Simulation summary

Al₂NiRuCo₄ (Cmmm, #65)
functional: MACE-MPA-0 (machine-learned potential)
K_0: 167 GPa

AlFeRuZr (F4̄3m, #216)
functional: MACE-MPA-0 (machine-learned potential)
K_0: 162 GPa

ReLi₂Cl₆ (P3̄1m, #162)
functional: r2SCAN+rVV10
remark: not the ground state
K_0: 18 GPa

Co₄Nb₃Ge₄ (Immm, #71)
functional: r2SCAN
K_0: 208 GPa

LaRbSe₂ (R3̄m, #166)
functional: PBEsol
K_0: 35 GPa

Sr₂Zn₂GeSn (P6̄m2, #187)
functional: r2SCAN
K_0: 47 GPa

Au₅AgP (P4/mmm, #123)
functional: r2SCAN
K_0: 125 GPa

AlPd₃ (I4/mmm, #139)
functional: EAM (force field)
remark: doubtful: it relaxed to a cell whose proportions differ from the given one's by over 8%
K_0: 148 GPa